DFT results

tetragonal calcium lanthanum indium nitride CaLa2InN [P4/mmm] by BLYP (remark: doubtful: it includes the strain energy of another functional's geometry) → E_form -0.95 eV atom⁻¹
trigonal Zr2TaSe4Te2 [P3m1] by BEEF-vdW → E_form -0.96 eV atom⁻¹